First-principles data

TM gives Ag4S5O [C2] (remark: doubtful: it includes the strain energy of another functional's geometry) a ΔH_mix relative to Ag2O3 (Fdd2) and Ag2S3 (Fdd2) of 31.31 meV per atom.